{"compound": "reaction Al(iPr-amd)I2* → Al(iPr-amd)I* + I* on Al/Cu-terminated η2-CuAl(001) (axes b < c < a)", "system": "iPr-amd: N,N'-diisopropylacetamidinate", "method": "rev-vdW-DF2", "remark": "this method missed its lab check; no saddle, as the path falls straight to the products", "barrier along the proposed path, relative to the adsorbed reactant [eV]": 0.02, "barrier along the proposed path, relative to the gas-phase reactant [eV]": -1.97}
{"compound": "Ta2Si", "space_group": "I4/mcm", "system": "free-standing 0.41 nm thick (100) film, 4 atomic layers, both faces Si-terminated, 300 K, current along [001]", "method": "r²SCAN", "remark": "not checked against measurements", "ballistic-limit G/W [G₀/nm]": 4.54, "conductance per unit cross-section in the ballistic limit [×10¹⁵ S/m²]": 0.856, "bulk-normalized ballistic conductance per area": 1.65, "bulk-normalized conductivity (CRTA, same τ as bulk)": 1.83}
{"compound": "hydrogen-terminated silicon (110) with one Si-H bond per top-layer atom", "system": "etch step (*Si)SiH3 + *Si-H → *Si-*Si + SiH4(g) (SiH4 leaving, with a neighbour's H; once the site has reacted with 2 H2), 1.25 nm² slab model", "method": "HSE06-D3(BJ)//r2SCAN+rVV10 with a ωB97M-V cluster correction", "remark": "r2SCAN+rVV10 missed its lab check on desorption; may include the relief of strain in an etched pit", "reaction energy for infinitely separated products [eV]": 0.39, "desorption energy of the gas-phase product [eV]": 0.28}
{"compound": "niobium trialuminide", "space_group": "I4/mmm", "system": "diffusion of interstitial N, highest-energy transition state of (001) in-plane migration, N neighboring 4 Al", "method": "r²SCAN", "QTAIM atomic charge q(N) [e]": -2.37, "Bader atomic volume of nitrogen [Å^3]": 13.5}
{"compound": "Ge(110) surface with its remaining dangling bonds terminated by H", "system": "reaction C2H2(g) → C2H2* (addition to dangling bonds; one C atom bonds to each site) at two top atoms that face each other across a trough (bare Ge and bare Ge), lateral cell area of 1.36 nm²", "method": "r2SCAN+rVV10", "zero-point vibrational contribution to ΔE_ads in the pre-reaction state [eV]": 0.03, "zero-point energy correction to the reaction energy from the separated reactants to the product [eV]": 0.13}
{"compound": "S diffusion along the coherent interface of Cu(111) with two sheets of h-BN", "system": "1:1 supercell match, relative rotation 0°, with the strain (0.7% and 0.7%) applied to BN", "method": "rev-vdW-DF2", "remark": "the same calculation in r2SCAN missed its lab check; an idealized interface", "activation energy for diffusion along [1̄01] (including any defect formation energy) [eV]": 0.90, "activation energy for diffusion along [12̄1] (including any defect formation energy) [eV]": 0.90, "activation energy in the easiest direction minus the bulk value [eV]": -0.53, "activation energy in the easiest direction minus the bulk value, plus the segregation energy [eV]": -1.81}
{"compound": "aqueous cleavage of the Ge-Ge bond of Ge(OGeH3)2(GeH3)-GeH3 (a cluster model of germanium under its native oxide) by F⁻", "system": "direct reaction in 1 M etchant without forming an adduct, 3 extra explicit solvent waters", "method": "ωB97M-V/SMD//B3LYP-D4", "remark": "this method missed its lab check; the change with temperature is unreliable; ωB97M-V's barriers for Ge and SiGe are far above those from measured etch rates", "Δ‡G at 80 °C (greatest increase from the reactants or any preceding local minimum) [kJ/mol]": 129.7, "log10(k_Eyring/s⁻¹) per bond at 80 °C with 1 mol/L etchant": -6.3}
{"compound": "3R-MoS2", "space_group": "R3m", "system": "K on Mo's site", "method": "DD-RSH-CAM", "trap level E_t − E_v (0/-) [eV]": 0.02, "trap depth E_c − E_t (0/-) [eV]": 1.31, "trap level E_t − E_v (-/2-) [eV]": 0.70, "trap depth E_c − E_t (-/2-) [eV]": 0.62}